First-principles data

Task: estimate the HSE06 result for one N atom replacing one O atom in amorphous In-Ga-Zn oxide (In:Ga:Zn atomic ratio 2:3:1) (O site, original bond lengths 1.87 Å (Ga), 2.12 Å (In), 2.14 Å (In)) (remark: a learned potential made the glass; not checked against measurements, and a related check on crystals missed; a single hole may be bound too weakly; one site in one model).
Answer: transition level below conduction band (+1/0) 0.60 eV, transition level below conduction band (0/-1) 0.79 eV, transition level above valence band (+1/0) 2.06 eV and transition level above valence band (0/-1) 1.88 eV

Task: estimate the scalar-relativistic LDA result for an isolated Tc⁰–Hf⁰ atom pair (lowest state found, referenced to the free atoms) (remark: not checked against measurements).
Answer: interaction energy (0.8 Å apart) 593.0 eV, interaction energy (0.9 Å apart) 345.7 eV and interaction energy (1 Å apart) 202.5 eV